{"formula": "aqueous half-reaction [Ru(C2H3N3)(H2O)5]³⁺ + e⁻ ⇌ [Ru(C2H3N3)(H2O)5]²⁺", "case": "ligand, in any protonation state: 1,2,4-triazole", "xc": "r2SCAN-D4/SMD//B3LYP-D4 with no outer waters and a literature proton hydration energy", "remark": "the same calculation in ωB97M-V/SMD missed its lab check; the method's mean absolute error on like measurements is 0.26 V", "standard reduction potential vs SHE [V]": 0.51}
{"formula": "the aqueous half-reaction [MoO3Cl]⁻ + 2 H2O + H⁺ + e⁻ ⇌ [MoOCl(OH)3(H2O)]⁻", "xc": "PBE0-D3(BJ)/SMD//B3LYP-D4 with 12 explicit outer waters", "remark": "the method's mean absolute error on like measurements is 0.19 V", "standard reduction potential vs SHE [V]": 0.09}
{"formula": "the aqueous half-reaction [Fe(C2H9N2)(OH)(H2O)4]³⁺ + e⁻ ⇌ [Fe(C2H8N2)(H2O)4]²⁺ + H2O", "case": "ligand, in any protonation state: ethylenediamine", "xc": "ωB97M-V/SMD//B3LYP-D4 with no outer waters and a literature proton hydration energy", "remark": "this method missed its lab check; the method's mean absolute error on like measurements is 0.49 V", "standard reduction potential vs SHE [V]": 1.45}
{"formula": "the aqueous half-reaction [Fe(OH)(H2O)5]²⁺ + H⁺ + e⁻ ⇌ [Fe(H2O)6]²⁺", "xc": "r2SCAN-D4/SMD//B3LYP-D4 with 12 explicit outer waters", "remark": "the method's mean absolute error on like measurements is 0.30 V", "standard reduction potential vs SHE [V]": 0.34}